We ran DFT-PBE on hexagonal GaN and found that its unit cell dimension a is 3.218 angstrom, its length of lattice vector c is 5.242 angstrom, its calculated density is 5.916 g/cc, its average nearest-neighbor distance ⟨dNN⟩ is 1.967 angstrom and its average distance d_avg from Ga to the 4 nearest atoms is 1.969 angstrom. When it is measured, a = 3.189, c = 5.186 Å (hexagonal) and the density is 6.095 g/cm³.
When CsLuS2 in #166 is calculated with LAK, the heat of formation is -2.12 eV per atom.
We ran r²SCAN+rVV10 on SnGeSeTe in Pm and found that its harmonic mean of the directional hole effective masses is 0.351 m_e.
When a sheet of MoTe2 is calculated with HSE06@PBE, the theoretical band gap is 1.66 eV.
When Li2Al3Ag3 in Pmmn (2 + 2 superlattice) is calculated with DFT (r2SCAN), the calculated density is 5.479 g/cc, the average nearest-neighbor distance ⟨dNN⟩ is 2.725 angstrom, the unit cell dimension a is 4.022 angstrom, the cell length b is 7.874 angstrom, the length of lattice vector c is 8.009 angstrom and the average distance d_avg from Ag to the 12 nearest atoms is 2.839 angstrom.
When Na2TaNbO6 in #146 is calculated with DFT-PBEsol, the me* is 0.61 m_e.
We ran DFT (r2SCAN) on HfTiTaNbN4 in #3 (2/2 superlattice) and found that its average distance d_avg from Nb to the 6 nearest atoms is 2.245 angstrom and its average distance d_avg from Ta to the 6 nearest atoms is 2.216 angstrom.
When BaNi2P2 in #139 is calculated with DFT-PBE, the cell volume per atom is 18.7 Å³/atom.
We ran HSE06@PBE on a sheet of SnSb2Se2Te2 (two layers, turned 180°, Te over Se) and found that its theoretical band gap is 0.31 eV.
When NiPdAgSn in #123 (2/2 superlattice) is calculated with DFT-PBEsol, the DOS within ~0.4 eV of EF is 0.486 states/eV per atom.
When LaNiC2 in #38 is calculated with DFT (LDA) (remark: doubtful: it includes the strain energy of another functional's geometry), the heat of formation is -0.26 eV per atom.
When a sheet of NbS2 (2L, θ = 180°, S atop S) is calculated with DFT (LDA), the vacuum work function is 6.32 eV.
When Ta3Nb3As2P4 in #25 (2/2 superlattice) is calculated with DFT-PBE, the calculated density is 9.185 g/cc, the average nearest-neighbor distance ⟨dNN⟩ is 2.545 angstrom, the unit cell dimension a is 3.395 angstrom, the cell length b is 10.11 angstrom, the length of lattice vector c is 11.54 angstrom and the average distance d_avg from Nb to the 6 nearest atoms is 2.573 angstrom.
We ran SevenNet-l3i5 (machine-learned potential) on BaAsBr in #9 and found that its cell volume per atom is 34.3 Å³/atom.
When CdHgZn2Se2Te2 in #25 (2/2 superlattice) is calculated with DFT-PBEsol, the heat of formation is -0.41 eV per atom.
When Mg4SiGe in P4/nmm (2 + 2 superlattice) is calculated with DFT-PBEsol, the cell volume per atom is 21.3 Å³/atom.
We ran DFT-PBEsol on In3AlPNSb2 in Pmm2 (2 + 2 superlattice) and found that its average distance d_avg from P to the 2 nearest atoms is 2.454 angstrom.
When a sheet of BiSbSe3 (2L, θ = 180°, Se atop Sb) is calculated with r²SCAN+D3(BJ) (remark: doubtful), the electron affinity is 4.89 eV.
When In3GaTe2S2 in #156 is calculated with PBEsol+D3 (remark: doubtful: the gap is so narrow that the bands may be inverted), the me* is 0.26 m_e.
When Co2Cu2AlIn in #156 (2/2 superlattice) is calculated with DFT-PBE, the cell volume per atom is 14.0 Å³/atom.
When a sheet of GeSb2Se4 (2L, θ = 180°, Se atop Ge) is calculated with rSCAN (remark: doubtful), the vacuum work function is 5.84 eV.
We ran DFT (LDA) on AlGaP2O8 in #5 (1/1 superlattice) and found that its calculated density is 2.900 g/cc, its average nearest-neighbor distance ⟨dNN⟩ is 1.571 angstrom, its unit cell dimension a is 6.944 angstrom, its cell length b is 6.928 angstrom, its length of lattice vector c is 6.823 angstrom and its conventional-cell β is 90.57 deg.
We ran PBEsol+D3(BJ) on a sheet of Sb2SeTe2 (two layers, turned 180°, Te over Sb) (remark: doubtful) and found that its electron affinity is 4.76 eV.
When ordered Sn0.25Ge0.75S in #6 is calculated with DFT (LDA) (remark: doubtful: it includes the strain energy of another functional's geometry), the heat of formation is -0.39 eV per atom.